Computed values

With HSE06, we obtain for BiHgCs (space group Cmcm) a calculated smallest direct band-gap energy E_g,dir of 1.11 eV and a calculated fundamental gap including spin–orbit effects of 1.06 eV.